Calculated properties

* reaction Ru(CH2CHCHCH2)(PhEt)* → Ru(PhEt)* + CH2CHCHCH2* on Ru(0001), PhEt: ethylbenzene: harmonic transition-state theory on r2SCAN+rVV10//rev-vdW-DF2 (remark: the same calculation in rev-vdW-DF2 missed its lab check on barriers; DFT didn't follow the whole path) decadic logarithm of the forward rate coefficient in s⁻¹ at 200 °C 8.4, decadic logarithm of the forward rate coefficient in s⁻¹ at 300 °C 9.1, decadic logarithm of the forward rate coefficient in s⁻¹ at 400 °C 9.6, log10 of the reverse rate constant in s⁻¹ at 300 °C, per site at unit coverages 0.5, base-10 logarithm of the reactive sticking coefficient at 300 °C 0.0
* the reaction SiF* + H* → HF* + Si* on Mo(110): harmonic transition-state theory on RPBE//rev-vdW-DF2 log₁₀(k_1/s⁻¹), forward step, per site with θ = 1 for each adsorbed reactant, T = 200 °C -13.1, log₁₀(k_1/s⁻¹), forward step, per site with θ = 1 for each adsorbed reactant, T = 300 °C -8.4, log₁₀(k_1/s⁻¹), forward step, per site with θ = 1 for each adsorbed reactant, T = 400 °C -5.1, log10 of the reverse rate constant in s⁻¹ at 300 °C, per site at unit coverages 7.4
* the reaction cyclo[CH(O)CH2CH2CHCHCH2CH2CH]* + O* → cyclo[CCH(O)CH2CH2CHCHCH2CH2]* + OH* on Ir(111): harmonic transition-state theory on rev-vdW-DF2 (remark: this method missed its lab check on barriers) log₁₀(k_1/s⁻¹), forward step, per site with θ = 1 for each adsorbed reactant, T = 200 °C 2.7, log₁₀(k_1/s⁻¹), forward step, per site with θ = 1 for each adsorbed reactant, T = 300 °C 4.6, log₁₀(k_1/s⁻¹), forward step, per site with θ = 1 for each adsorbed reactant, T = 400 °C 6.0, log10 of the reverse rate constant in s⁻¹ at 300 °C, per site at unit coverages 2.1
* H₂O(ads) → OH(ads) + H(ads) on the Rh(111) surface: harmonic transition-state theory on rev-vdW-DF2 (remark: this method missed its lab check on barriers) decadic logarithm of the forward rate coefficient in s⁻¹ at 200 °C 4.4, decadic logarithm of the forward rate coefficient in s⁻¹ at 300 °C 5.8, decadic logarithm of the forward rate coefficient in s⁻¹ at 400 °C 6.7, log10 of the reverse rate constant in s⁻¹ at 300 °C, per site at unit coverages 5.8, base-10 logarithm of the reactive sticking coefficient at 300 °C -5.0